transition-state theory on r²SCAN+rVV10 (no better than guessing on published processes) run on bare Si0.5Ge0.5(100), with buckled dimers (p(2×2)) versus amorphous Al2O3 with 7.2 OH per nm², initial uptake of SiH2Cl2 with no inhibitor, precursor at 10 Pa (remark: this method missed its lab check on sticking probabilities; first steps on ideal surfaces, not a film's selectivity; one patch of a glass that a learned potential made; the slab has a lower form; this approach missed its lab check on selectivity; uptake on Al2O3 may be too high; uptake on bare SiGe may be too low) finished: log10 of the uptake rate on bare SiGe over that on Al2O3 (400 °C) = -3.2